Compound	System	Theory	Remark	Result
O grain-boundary diffusion in bcc W, Σ9 (114)/[1-10] symmetric tilt boundary	-	RPBE	the same calculation in r2SCAN missed its lab check	energy of the substitutional O above the most stable state of O there 1.10 eV; energy of the interstitial O above the most stable state of O there 0.00 eV
O diffusion in bulk hcp Ti	-	RPBE	the same calculation in r2SCAN missed its lab check	energy of the substitutional O above the most stable state of O there 2.03 eV; energy of the interstitial O above the most stable state of O there 0.00 eV
O diffusion along the Σ7 (321)[-111] symmetric tilt grain boundary in bcc Mo	-	PBEsol	the same calculation in r2SCAN missed its lab check	energy of the substitutional O above the most stable state of O there 1.27 eV; energy of the interstitial O above the most stable state of O there 0.00 eV
O diffusion along the coincidence interface between Mo (110) and Ru (0001)	15:16 coincidence cell, rotation angle 24.7°, Ru strained by 3% and 0.9%	PBEsol	the same calculation in r2SCAN missed its lab check; an idealized interface	energy of the substitutional O above the most stable state of O there 0.48 eV; energy of the interstitial O above the most stable state of O there 0.00 eV
O diffusion along the Σ19 (331)[1-10] symmetric tilt grain boundary in fcc Cu	-	r2SCAN	this method missed its lab check	energy of the substitutional O above the most stable state of O there 0.43 eV; energy of the interstitial O above the most stable state of O there 0.00 eV
O atom migration along the coincidence-matched Ir(111)/TiN(111) heterointerface with N-terminated TiN	lattices matched 16:13 by surface cells, in-plane rotation 13.9°, TiN lattice strained to fit by 0.8% and 0.8%	PBEsol	the same calculation in r2SCAN missed its lab check; an idealized interface	energy of the substitutional O above the most stable state of O there 0.90 eV